formula & case & functional & remark & result \\
\hline
amorphous SiO2 with 4.1 OH per nm² & reaction O-H* + AlH3(NMe3) → O-AlH2(NMe3)* + H2 (AlH3(NMe3) = trihydrido(trimethylamine)aluminium) at a full inhibitor layer of (dimethylamino)trimethylsilane (bound by SiMe3(NMe2) + H* → SiC3H9* + C2H7N; 2.8 per nm²), 1.45 nm² cell & ωB97M-V//r²SCAN+rVV10 & not checked against measurements; one patch of a glass that a learned potential made; the slab has a lower form & ΔE‡ relative to the separated reactants 0.73 eV; ΔE‡ (from the adsorbed state) 1.24 eV; E$_{TS}$(inhibited) − E$_{TS}$(uninhibited), each at its best site 1.30 eV; energy change of reaction from isolated reactants to adsorbed products -1.03 eV; overall energy change of reaction from isolated reactants to isolated products -0.90 eV \\
amorphous Si$_{3}$N$_{4}$ surface with 4.3 NH$_{2}$ nm⁻² and 4.3 NH nm⁻² & reaction N-H* + Co(iPr-amd)2 → N-Co(iPr-amd)* + HiPr-amd (Co(iPr-amd)2 = bis(N,N'-diisopropylacetamidinato)cobalt), 2.33 nm² cell & ωB97M-V//r²SCAN+rVV10 & not checked against measurements; its edge-sharing tetrahedra may be unusually reactive; one patch of a glass that a learned potential made; the slab has a lower form & energy change of reaction from isolated reactants to adsorbed products -1.33 eV; overall energy change of reaction from isolated reactants to isolated products -0.18 eV; reaction energy from the separated reactants to the separated products, with the surface annealed -0.30 eV; energy of desorption of the volatile product 1.14 eV \\
hydroxylated monoclinic HfO$_{2}$($\bar{1}$11) surface with 2.3 terminal and 2.3 bridging OH groups per nm² & reaction BuSH → SBu* + H* (by S-H scission; BuSH = butanethiol), 1.31 nm² cell & optB88-vdW//r²SCAN+rVV10 & not checked against measurements & energy change of reaction from isolated reactants to adsorbed products -1.14 eV \\
clean W(110) surface & NH3 adsorbed on a full inhibitor layer of butanethiol (bound by BuSH → C4H9S* + ½ H2; 6.1 per nm²), 1.48 nm² cell & r²SCAN+rVV10 & this method missed its lab check on layers' densities and losses; includes a rearrangement of the surface & adsorption energy for molecular (undissociated) adsorption, negative if favorable -0.16 eV \\
clean Cu(111) surface & reaction [C8H20NSi]* + Ru(EtCp)2 → EtCp* + [C8H20NSi]Ru(EtCp)* (Ru(EtCp)2 = bis(ethylcyclopentadienyl)ruthenium) at a full inhibitor layer of butyl(dimethylamino)dimethylsilane (bound by SiMe2(nBu)(NMe2) → SiC8H20N* + ½ H2; 1.3 per nm²), 1.48 nm² cell & r²SCAN+rVV10 & an unconfirmed saddle & length of the reacting Ru–N bond in the transition-state structure 3.30 Å; shortest reacting Ru–C distance at the TS (of 5) 2.20 Å; transition-state Ru···C separation, maximum of 5 reacting pairs 2.93 Å; length of the reacting C–Cu bond in the transition-state structure 2.96 Å \\
bare TiSi$_{2}$(001) in the C54 phase & reaction Hf(NMe2)4 → C8H23HfN4* + H* (by C-H scission; Hf(NMe2)4 = tetrakis(dimethylamido)hafnium) at a full inhibitor layer of acetylacetone (enol) (bound by Hacac → C5H7O2* + H*; 2.6 per nm²), 1.57 nm² cell, gas at 10 Pa & transition-state theory on rev-vdW-DF2//r²SCAN+rVV10 & not checked against measurements; the slab has a lower form; with estimated vibrations & log10(k/s⁻¹) from the adsorbed state at 250 °C -7.7; log10 of the probability of reaction per gas-surface collision at 250 °C -22.1 \\
hydroxylated monoclinic ZrO2(-111), with 4.5 bridging OH per nm², carrying the product of O-H* + Ru(cymene)(chd) → O-Ru(cymene)(chd·H)* & H2 adsorbed, 1.33 nm² cell & r²SCAN+rVV10 & - & μ$_{cell}$(after adsorption) − μ$_{cell}$(before adsorption), positive for the positive end outward 0.02 e Å; adsorption-energy ZPE correction 0.10 eV; adsorption entropy from harmonic vibrational frequencies at 250 °C and 1 bar -99 J/(mol K) \\
Ru(0001)-(2×2)-O (0.25 ML, hcp sites) & reaction MoCl5 → MoCl4* + Cl* at a full inhibitor layer of (dimethylamino)trimethylsilane (bound by SiMe3(NMe2) → SiC3H9* + C2H6N*; 1.1 per nm²), 1.76 nm² cell, gas at 10 Pa & transition-state theory on rev-vdW-DF2//r²SCAN+rVV10 & not checked against measurements; the inhibitors move aside, over an unknown barrier; with estimated vibrations & Arrhenius activation energy for reaction from the adsorbed state (400 °C) 0.45 eV; log10(k/s⁻¹) from the adsorbed state at 400 °C 9.9; log k$_{b}$ (base 10, backward reaction, s⁻¹) at 400 °C 6.7; log10 of the site-normalized forward reaction rate in s⁻¹ at 400 °C, treating the reaction as irreversible 4.1 \\
disordered RuO2 layer on Ru(0001), with 3.8 OH per nm² (a model of ruthenium's native oxide) & reaction O-H* + Hf(NMe2)4 → O-Hf(NMe2)3* + HNMe2 (Hf(NMe2)4 = tetrakis(dimethylamido)hafnium) at a full inhibitor layer of acetylacetone (enol) (bound by Hacac + OH* → C5H7O2* + H2O; 2.5 per nm²), 1.57 nm² cell & rev-vdW-DF2//r²SCAN+rVV10 & not checked against measurements; its electronic state is in doubt; one patch of a glass that a learned potential made & ΔE‡ relative to the separated reactants -0.80 eV; ΔE‡ (from the adsorbed state) 0.35 eV; E$_{TS}$(inhibited) − E$_{TS}$(uninhibited), each at its best site 1.99 eV; energy change of reaction from isolated reactants to adsorbed products -0.68 eV \\
clean Co(0001) surface & reaction HfCpCl3 → HfCl3* + C5H5* (HfCpCl3 = trichloro(cyclopentadienyl)hafnium), 0.84 nm² cell & RPBE//r²SCAN+rVV10 & r2SCAN+rVV10 missed its lab check on barriers; from a constrained structure, not a true saddle & ΔE‡ (from the adsorbed state) 0.92 eV; ΔE‡ relative to the separated reactants 1.34 eV \\
TiN(100) (clean surface) & H2 adsorbed on a full inhibitor layer of CF3COOH (bound by CF3COOH → C2O2F3* + ½ H2; 5.6 per nm²), 1.78 nm² cell & rev-vdW-DF2//r²SCAN+rVV10 & r2SCAN+rVV10 missed its lab check on layers' densities and losses & adsorption energy for molecular (undissociated) adsorption, negative if favorable -0.04 eV \\
bare Mo(110) & reaction [C6H6N]* + Si(OH)(OtBu)3 → OH* + [C6H6N]Si(OtBu)3* (Si(OH)(OtBu)3 = tris(tert-butoxy)(hydroxy)silane) at a full inhibitor layer of aniline (bound by aniline → C6H6N* + ½ H2; 2.6 per nm²), less one molecule per cell,, 1.54 nm² cell, gas at 10 Pa & transition-state theory on rev-vdW-DF2//r²SCAN+rVV10 & not checked against measurements; the product can fall back, so it assumes a further step that takes 1 s; with estimated vibrations & log10 of net reaction events per site per second at 150 °C, disregarding competing reactions -5.4; log10 of net reaction events per site per second at 250 °C, disregarding competing reactions -6.3; log10 of net reaction events per site per second at 350 °C, disregarding competing reactions -7.9 \\
Si(110), with one H on each top Si atom & reaction MoOCl4 → MoOCl3* + Cl* (opening one of the surface's Si-Si bonds), 1.25 nm² cell & optB88-vdW//r²SCAN+rVV10 & r2SCAN+rVV10 missed its lab check on barriers; a higher saddle may lie on the way; a spin crossing wasn't calculated; an approximate top, which may be no true saddle; an electron probably moves on adsorption; its electronic state is in doubt & ΔE‡ (from the adsorbed state) 1.72 eV \\
amorphous Al2O3 with 7.2 OH per nm², carrying the product of O-H* + MoCp2H2 → O-MoH2(C5H5)* + CpH & reaction MoH2(C5H5)* + H2 → MoH3* + CpH, 1.11 nm² cell, gas at 10 Pa & transition-state theory on rev-vdW-DF2//r²SCAN+rVV10 & not checked against measurements; a lower path may exist; a spin crossing wasn't calculated; one patch of a glass that a learned potential made; the product can fall back, so it assumes a further step that takes 1 s; the slab has a lower form & log10 of net reaction events per site per second at 150 °C, disregarding competing reactions -18.1; log10 of net reaction events per site per second at 250 °C, disregarding competing reactions -16.7; log10 of net reaction events per site per second at 350 °C, disregarding competing reactions -15.7; log10 of net reaction events per site per second at 450 °C, disregarding competing reactions -14.3 \\
amorphous MoO3 with 4.1 OH per nm² (a model of molybdenum's native oxide) & reaction O-[C4H12NSi]* + MoO2Cl2 → O-MoO2Cl* + [C4H12NSi]Cl at a full inhibitor layer of bis(dimethylamino)dimethylsilane (bound by SiMe2(NMe2)2 + H* → SiC4H12N* + C2H7N; 2.0 per nm²), less one molecule per cell,, 1.46 nm² cell, gas at 10 Pa & transition-state theory on r²SCAN+rVV10 & not checked against measurements; one patch of a glass that a learned potential made; with estimated vibrations & log10 of net reaction events per site per second at 250 °C, disregarding competing reactions -7.2; log10 of net reaction events per site per second at 400 °C, disregarding competing reactions -5.7; log10 of net reaction events per site per second at 550 °C, disregarding competing reactions -4.7 \\